{"compound": "AlN (aluminum nitride)", "space_group": "P6₃mc, #186", "system": "brittle cleavage along a (101̄0) sheet of Ca solutes occupying Al lattice sites, hexagonal wurtzite, calcium sheet concentration 1.62 atoms per nm² or 1 for every 4 primitive 2D cells, uncharged cell, split between atomic planes spaced 1.79 Å, each surface exposing both Al and N", "method": "HSE06 on r2SCAN geometries", "remark": "not checked against measurements; may depend on the slab's thickness", "change in relaxed ideal work of fracture per Ca atom (energy at the new surface minus that in the bulk, negative if embrittling) [eV]": -3.95, "relative change in relaxed cleavage energy compared with the pristine crystal [%]": -21.9, "relaxed work of separation W_sep (both surfaces combined) [J m⁻²]": 3.65}